DFT results

* clean In$_{0.5}$Ga$_{0.5}$As(110) slab, surface As atom (bonded to 2 Ga and In, and to O of the adsorbate; 0.5 Å below the adsorbate-free surface's top heavy atom) beside reacted H2O2 (split into OH (on As) and OH (on Ga)), surface coverage 0.69 nm⁻²: r²SCAN ΔSCF on r²SCAN+rVV10 geometries (remark: its lab check passed, but had no case like this; the alloy is an ordered stand-in; its calibration, in a metal, may not carry over; other products may be lower) E$_B$(As 3d5/2) (adsorbate-free surface E$_{vac}$ = 0, calibrated to one experimental line) 46.71 eV
* fluorinated monoclinic HfO2(-111), with 18.3 F per nm², As atom (bonded to 3 H, and to Hf of the surface) of intact adsorbed AsH3, coverage 0.76 per nm²: r²SCAN ΔSCF on r²SCAN+rVV10 geometries (remark: its lab check passed, but had no case like this; the surface is metastable, as it has a lower form; its calibration, in a metal, may not carry over; a bond of the surface opens) E$_B$(As 3d5/2) (adsorbate-free surface E$_{vac}$ = 0, calibrated to one experimental line) 49.18 eV
* bare GaAs(110), surface As atom (bonded to 3 Ga, and to Al of the adsorbate; 0.2 Å below the adsorbate-free surface's top heavy atom) beside intact adsorbed AlMe3, coverage 0.74 per nm²: PBEsol ΔSCF on r²SCAN+rVV10 geometries (remark: its lab check passed, but had no case like this; its calibration, in a metal, may not carry over) E$_B$(As 3d5/2) (adsorbate-free surface E$_{vac}$ = 0, calibrated to one experimental line) 45.96 eV
* pristine β-Ga$_2$O$_3$(010), As atom (in AsH2; bonded to 2 H, and to 2 Ga of the surface) of reacted AsH3 (split into AsH2 (on Ga) and H (on O)), surface coverage 0.73 nm⁻²: HSE06 ΔSCF on r²SCAN+rVV10 geometries (remark: its lab check passed, but had no case like this; the surface is metastable, as it has a lower form; its calibration, in a metal, may not carry over; other products may be lower) E$_B$(As 3d5/2) (adsorbate-free surface E$_{vac}$ = 0, calibrated to one experimental line) 48.37 eV
* uncovered (0001) face of cobalt, As atom (bonded to 3 H, and to Co of the surface) of intact adsorbed AsH3, surface coverage 1.19 nm⁻²: r²SCAN ΔSCF on r²SCAN+rVV10 geometries (remark: its lab check passed, but had no case like this; its calibration, in a metal, may not carry over; at best metastable, as a reacted form is lower) As 3d5/2 core-level binding energy (CLBE, Fermi-level reference, aligned to one measured peak) 42.44 eV